Formula; Case; Theory; Remark; Result
excess boron atom in a-Ta36Si14N50; in one cell, at the highest saddle of the easiest endless path, with nearby atoms N 1.54, N 1.57, Si 2.08, Ta 2.34, Ta 2.34, Ta 2.79 Å away, without zero-point energy; r2SCAN; "not checked against measurements; the glass itself settled at a saddle, which makes this unsure; for H in metallic glasses such barriers are mostly above the measured ones; a learned potential made the glass"; permeation activation energy per atom, referred to the α-rhombohedral B reference state 2.93 eV
excess hydrogen atom in a-W2C; saddle point that sets the percolation threshold energy in one cell, nearby W at 1.76, 1.77 and 1.81 Å, not ZPE-corrected; RPBE on rescaled r²SCAN geometries; "not checked against measurements; for H in metallic glasses such barriers are mostly above the measured ones; a learned potential made the glass"; "E_a for permeation from H2(g) per atom 0.99 eV; diffusion activation energy 1.07 eV"
an extra F atom in amorphous Ta50C25N25; in one cell, at the highest saddle of the easiest endless path, with nearby atoms Ta 2.10, Ta 2.16, N 2.23, N 2.25, Ta 2.40, Ta 2.57 Å away, without zero-point energy; r2SCAN; "not checked against measurements; an unconverged hop may be higher; for H in metallic glasses such barriers are mostly above the measured ones; a learned potential made the glass"; E_a for permeation from F2(g) per atom -1.01 eV
excess boron atom in a-Ta4N5; in one cell, at the highest saddle of the easiest endless path, with nearby atoms N 1.43, Ta 2.16, Ta 2.28, Ta 2.52, Ta 2.64 Å away, without zero-point energy; PBEsol on rescaled r²SCAN geometries; "not checked against measurements; for H in metallic glasses such barriers are mostly above the measured ones; a learned potential made the glass"; "permeation activation energy per atom, referred to the α-rhombohedral B reference state 2.25 eV; diffusion activation energy 2.96 eV"
excess argon atom in a-TiN; in one cell, at the highest saddle of the easiest endless path, with nearby atoms N 2.36, N 2.37, Ti 2.37, Ti 2.39, Ti 2.48, N 2.55, N 2.60, Ti 2.72 Å away, without zero-point energy; RPBE on rescaled r²SCAN geometries; "not checked against measurements; for H in metallic glasses such barriers are mostly above the measured ones; a learned potential made the glass"; activation energy of permeability per atom relative to Ar gas 7.67 eV
excess oxygen atom in a-Hf41Si11N48; single configuration, highest saddle point along the easiest infinite (percolating) pathway, Si/Hf/Hf/Hf neighbours at 1.61/2.38/2.43/2.52 Å, no zero-point correction; PBEsol on rescaled r²SCAN geometries; "not checked against measurements; an unconverged hop may be higher; for H in metallic glasses such barriers are mostly above the measured ones; a learned potential made the glass"; "overall activation barrier per atom for permeation from triplet O2 in the gas phase -2.39 eV; diffusion activation energy 1.77 eV"
excess sulfur atom in a-MoN; one cell, peak of the easiest percolating path (highest saddle), atoms nearby N 1.64 Å, Mo 2.30, 2.42, 2.44, 2.71, 2.72 Å, bare DFT energy without ZPE; r2SCAN; "not checked against measurements; an unconverged hop may be higher; for H in metallic glasses such barriers are mostly above the measured ones; a learned potential made the glass"; overall activation barrier per atom for permeation from triplet S2 in the gas phase 3.01 eV
excess fluorine atom in a-Ta50N32O18; in one cell, at the highest saddle of the easiest endless path, with nearby atoms O 2.14, Ta 2.20, O 2.33, O 2.34, Ta 2.35, Ta 2.41 Å away, without zero-point energy; RPBE on rescaled r²SCAN geometries; "not checked against measurements; a cell of the glass isn't fully settled; the settled glass's own saddles weren't calculated, which makes the barrier unsure; for H in metallic glasses such barriers are mostly above the measured ones; a learned potential made the glass"; E_a for permeation from F2(g) per atom -0.09 eV
excess fluorine atom in a-Al60Ti40; in one cell, at the highest saddle of the easiest endless path, with nearby atoms Al 2.01, Al 2.04, Ti 2.06, Ti 2.26, Ti 2.30 Å away, without zero-point energy; r2SCAN; "not checked against measurements; the chain of hops may not join up in DFT; for H in metallic glasses such barriers are mostly above the measured ones; a learned potential made the glass"; "E_a for permeation from F2(g) per atom -2.03 eV; diffusion activation energy 1.67 eV"
an extra Cl atom in amorphous Al60Ti40; in one cell, at the highest saddle of the easiest endless path, with nearby atoms Ti 2.29, Ti 2.30, Ti 2.32, Al 2.39, Al 2.40 Å away, without zero-point energy; PBEsol on rescaled r²SCAN geometries; "not checked against measurements; the chain of hops may not join up in DFT; for H in metallic glasses such barriers are mostly above the measured ones; a learned potential made the glass"; E_a for permeation from Cl2(g) per atom 1.14 eV
excess oxygen atom in a-Ni60Nb40; in one cell, at the highest saddle of the easiest endless path, with nearby atoms Ni 1.96, Nb 2.00, Nb 2.06, Ni 2.10, Nb 2.43 Å away, without zero-point energy; r2SCAN; "not checked against measurements; an unconverged hop may be higher; for H in metallic glasses such barriers are mostly above the measured ones; a learned potential made the glass"; "overall activation barrier per atom for permeation from triplet O2 in the gas phase -1.80 eV; diffusion activation energy 1.55 eV"
an extra C atom in amorphous Mo2C; in one cell, at the highest saddle of the easiest endless path, with nearby atoms C 1.41, Mo 2.02, Mo 2.11, Mo 2.22, Mo 2.32, Mo 2.46 Å away, without zero-point energy; r2SCAN; "not checked against measurements; exchange with the host's own atoms wasn't searched, and may be easier; for H in metallic glasses such barriers are mostly above the measured ones; a learned potential made the glass"; permeation activation energy E_perm per atom, with bulk diamond as carbon reference 2.38 eV